CdBeO₂ in I4̄2d, No. 122 was studied in DFT-r2SCAN, where its electron occupation of the 4d subshell per cadmium atom equals 9.9, its VBM-referenced center of mass of the occupied Cd 4d partial DOS equals -6.75 eV, its electron occupation of the 2p subshell per oxygen atom equals 5.1 and its VBM-referenced center of mass of the occupied O 2p partial DOS equals -2.16 eV.
Within r²SCAN+rVV10, LaPd₃Bi₃ in P6₃/m, No. 176 is found to have a La-site Vzz of -3.54 ×10²¹ V/m², a (Vxx − Vyy)/Vzz at the La site of 0.00, a La quadrupolar coupling magnitude of 17.6 MHz, a highest nuclear quadrupole resonance frequency of lanthanum of 3.78 MHz, a Pd-site Vzz of 8.97 ×10²¹ V/m² and a (Vxx − Vyy)/Vzz at the Pd site of 0.30.
NiRu in Pmmn, No. 59 was studied in DFT-r2SCAN, where its shortest Ni–Ru bond length equals 2.49 Å.
VPd₂Au in Pmmm, No. 47 was studied in DFT-r2SCAN (remark: metallic, and in good metals electrons carry most of the heat), where its B/G ratio equals 2.58, its longitudinal sound velocity equals 4.56 km/s, its transverse acoustic velocity equals 2.30 km/s, its vm equals 2.58 km/s, its characteristic Debye temperature Θ equals 310 K and its κL,min equals 0.83 W/(m K).
RbAcCuO₃ in C2/m, No. 12 was studied in r²SCAN+U, where its ⟨q_Bader⟩(Rb) equals 0.82 e, its ⟨q_Bader⟩(Cu) equals 0.96 e, its ⟨q_Bader⟩(Ac) equals 2.21 e and its ⟨q_Bader⟩(O) equals -1.33 e.
NaTl₂YCl₆ in R3̄, No. 148 was studied in r²SCAN+rVV10 shifted to the HSE06 gap, where its ordinary-ray index of refraction at a wavelength of 589 nm equals 1.91 and its refractive index along the c axis at 589 nm equals 1.88.
Within DFT-r2SCAN, Mg₄Ag₂In₅ in P2/m, No. 10 is found to have an electronic density of states at the Fermi level N(EF) of 0.31 per eV per atom.
Within r²SCAN+rVV10, In₆SnBi₄ in P6̄m2, No. 187 is found to have an electron occupation of the 5s subshell per indium atom of 1.4, a centroid of the occupied In 5s PDOS (EF = 0) of -4.56 eV, an electron occupation of the 5p subshell per indium atom of 1.7, an electron occupation of the 5s subshell per tin atom of 1.6, a centroid of the occupied Sn 5s PDOS (EF = 0) of -6.70 eV and an electron occupation of the 5p subshell per tin atom of 2.2.
RbVO₂(HPO₄) in Pbca, No. 61 was studied in r²SCAN shifted to the HSE06 gap, where its direct absorption onset at α = 1 μm⁻¹ equals 3.93 eV, its calculated E_onset − Eg equals 0.08 eV, its direct absorption onset at α = 10 μm⁻¹ equals 4.22 eV, its linear absorption coefficient (direct transitions, 589 nm) equals 0.00 per μm and its ideal solar cell efficiency for a 0.5 μm thick absorber with direct absorption only equals 0.1 %.
Within DFT-r2SCAN, Ca3La2Rh2 in C2/m (remark: metallic, and in good metals electrons carry most of the heat) is found to have a B/G ratio of 1.85, a longitudinal sound velocity of 3.41 km/s, a transverse acoustic velocity of 1.91 km/s, a vm of 2.13 km/s, a characteristic Debye temperature Θ of 203 K and a κL,min of 0.41 W/(m K).
Within r²SCAN+rVV10, C17H8F3N5 in P-1 is found to have a formation enthalpy of -0.06 eV per atom.
TiPd₄Al in C2/m, No. 12 was studied in DFT-r2SCAN, where its ⟨q_Bader⟩(Ti) equals 1.56 e, its ⟨q_Bader⟩(Pd) equals -0.87 e and its ⟨q_Bader⟩(Al) equals 1.93 e.
TlErS2 in R-3m was studied in r²SCAN+rVV10 (remark: 4f levels left out), where its energy above hull (E_hull) equals 0.0 meV/atom, its D_calc equals 7.19 g/cc and its formation enthalpy with spin-orbit coupling equals -1.704 eV per atom. In experiments on it, the density is 6.9 g/cm³ (alpha-NaFeO2 type).
Within DFT-r2SCAN, Ba9Nb2(N3)N9 in P-1 is found to have an effective hole mass 11° away from the [101̄] direction of 6.9 m0, an effective hole mass 22° away from the [11̄1] direction of 18 m0 and a hole effective mass at 8° from the b axis of 30 m0.
Within DFT-r2SCAN, SrAu₈Zn₄ in I4/mmm, No. 139 is found to have an absorption cross section per unit volume of a small sphere in water from 400 to 700 nm of 21 μm²/μm³ and an absorption cross section per unit volume of a small sphere in water from 700 to 1350 nm of 2.5 μm²/μm³.
Within DFT-r2SCAN, TiNb₄Mo in P3̄m1, No. 164 is found to have a Ti-3d N(EF) per eV per Ti atom of 1.52, a Nb-4d N(EF) per eV per Nb atom of 1.06 and a Mo-4d N(EF) per eV per Mo atom of 0.91.